{"compound": "Y2AsPO6", "space_group": "R3m", "method": "LMBJ", "electron band mass [m0]": 1.84}